Simulation summary

| Compound | Space group | System | Theory | Magnetic moment [μB per atom] |
|---|---|---|---|---|
| MnNi5(010) slab | Cmmm, orthorhombic | 10.5 Å film | LDA | 0.83 |